Calculations on orthorhombic bilayer calcium ruthenate [Cmc21, No. 36] (bands: r2scan, kelvin: 600) with r2SCAN+DMFT on the frontier bands at 600 K yield an instantaneous local moment along one axis by DMFT on the frontier bands of 1.95 μB.

Calculations on tetragonal LiAg4F5 [I4, No. 79] with HSE06 hybrid DFT yield a calculated least direct gap of 1.77 eV.

Calculations on wolframite-type nickel(II) molybdate [P2/c, No. 13] with HSE06 hybrid DFT yield a magnetic moment of 0.00 μB per atom.

Calculations on monoclinic Ca2InOsO6 [P21/c, No. 14] with r2SCAN meta-GGA yield a largest atomic moment of 1.38 μB, a magnetisation of 0.00 T and a lead of parallel spins over the best other order of -16 meV per magnetic atom.